Calculated properties

KRb5Ag2Br4 (C2/m, #12) / DFT (LDA) / CBM effective mass 0.62 m0
CdClI (C2/m, #12) / optB88-vdW / CBM effective mass 0.27 m0
rhombohedral Ba2BiTaO6, at 6 GPa / DFT-r2SCAN / CBM effective mass 0.51 m0
C14H8Se2 (P21/c, #14), +1% equibiaxial strain in (100) / r2SCAN+D3(BJ) / CBM effective mass 2.19 m0
Mg2HgZn2Te5 (I-4m2, #119) / DFT-r2SCAN / CBM effective mass 0.13 m0
YAlO3 (Pnma) / DFT-PBEsol / CBM effective mass 1.48 m0
ZnSc3AsTe4 (P1, #1) / DFT-r2SCAN (remark: doubtful) / CBM effective mass 4.22 m0
1T-SnSe2 (P-3m1), -0.75% biaxial strain in the (10-10) plane / DFT (LDA) / CBM effective mass 0.33 m0 [experiment: unstrained SnSe2 (trigonal, P-3m1): electron mass = 2.9 m_e (density-of-states)]